CaGa$_{2}$Se$_{4}$ (calcium gallium selenide) (space group Cccm, no. 66)
functional: r²SCAN
average electron effective mass: 0.37 mₑ

Y$_{3}$BiSe$_{4}$F$_{4}$ (space group P3m1, no. 156)
functional: r2SCAN+rVV10+SOC
average electron effective mass: 0.47 mₑ

CsK$_{3}$H$_{3}$Br (space group Pmmm, no. 47)
functional: GGA-PBEsol
remark: doubtful
average electron effective mass: 0.72 mₑ

AlIn$_{3}$S$_{2}$Se$_{4}$ (space group P1, no. 1)
functional: r²SCAN
average electron effective mass: 0.21 mₑ